DFT results

compound & space group & system & theory & remark & net spin moment of the cell [μB] & largest spin moment on one atom [μB] \\
\hline
MgAg2TiSe4 & I-4 & neutral point defect Ti(Mg), 32-atom supercell & GGA-PBEsol & doubtful: the moment doesn't fit the electron count, so bands are partly filled on this k-mesh & 1.788 & 0.858 \\
Ga2SbBi & P-4m2 & neutral Bi vacancy, 32-atom cell & r²SCAN & doubtful & 0.210 & 0.019 \\
hexagonal perovskite Ba5Ta4O15 & - & point defect Na(Ba) (site 1 of 3), substitution level 1/5 & AM05 & doubtful: the moment doesn't fit the electron count, so bands are partly filled on this k-mesh & 0.518 & 0.042 \\
litharge (PbO) & - & point defect Ag(Pb), 12.5% Ag doping & r2SCAN+D3(BJ) & - & 1 & 0.403 \\
Fe2PtNiN & P4/mmm & point defect Cd(Ni), substitution level 1/6 & HSEsol & - & 39.7 & 3.257 \\
InAl6Sb7 & R3m & neutral point defect V(Sb) (site 6 of 7), 42-atom supercell & r2SCAN+D3(BJ)-ATM & doubtful & 0.315 & 0.059 \\
LaLuNb2O8 & P2 & neutral point defect V(Nb) (6-fold site), 24-atom supercell & r²SCAN & - & 5 & 1.131 \\
Rb2Co2NiS4 & Fmmm & neutral point defect V(Ni), 36-atom supercell & GGA-PBEsol & - & 10 & 1.063 \\
RbScCr2O8 & C2/m & neutral point defect V(Sc), 48-atom supercell & r²SCAN & doubtful: the cell, or its vacuum, may be too small for this result & 1 & 0.109 \\
Mo2Se3Te & P-6m2 & Br substituting for Te, 1 in 6 & r2SCAN+rVV10 & doubtful & 0.250 & 0.055 \\
Ba2LaRuO6 & R-3 & point defect Pb(Ru), substitution level 1/4 & r²SCAN & not the ground state & 8 & 1.628 \\
zinc-blende GaP & - & point defect W(Ga), substitution level 1/16 & r²SCAN & - & 1 & 0.545 \\
CuC2NH2Br & - & point defect Te(Br) in a sheet, 25% Te doping & r2SCAN+D3(BJ)-ATM & doubtful & 0.333 & 0.079 \\
Cu2ZnSiSe4 & Pmn21 & point defect Fe(Zn), substitution level 1/4 & r2SCAN+rVV10 & - & 4 & 3.320 \\
CoC4N2H4Cl2 & - & neutral C-on-Cl antisite in a sheet, 26-atom cell & r²SCAN & - & 3 & 1.458 \\
wolframite-type ScTaO4 & P2/c & Mo substituting for Ta, 1 in 4 & DFT-LDA & - & 1 & 0.716 \\
Na3MoCl6 & P-31c & vanadium-on-Mo substitution, substitution level 1/4 & BEEF-vdW & - & 11 & 2.513 \\
Cu3N & Pm-3m & point defect W(Cu), substitution level 1/24 & r²SCAN & doubtful: the moment doesn't fit the electron count, so bands are partly filled on this k-mesh & 1.15 & 0.487 \\
RbKPdBr4 & Pmmm & neutral point defect V(Pd), 28-atom supercell & TASK & - & 2 & 0.371 \\
TiVO3 & R3c & Mg substituting for V, 1 in 8 & GGA-PBEsol & - & 3.001 & 1.740 \\
YAP (YAlO3) & - & point defect Pd(Al), 12.5% Pd doping & MVS & - & 1.003 & 0.694 \\
Sc3Al3WO12 & R3 & neutral point defect V(Al), 38-atom supercell & GAM & - & 1 & 0.663 \\
InGa$_5$P$_3$As$_3$ & P3m1 & In-site Er, 1-in-4 replacement & HSE & - & 3 & 3.005 \\
ScAs3S6 & P21/m & point defect Si(As) (site 3 of 3), substitution level 1/12 & r2SCAN+D3(BJ)-ATM & - & 1 & 0.201 \\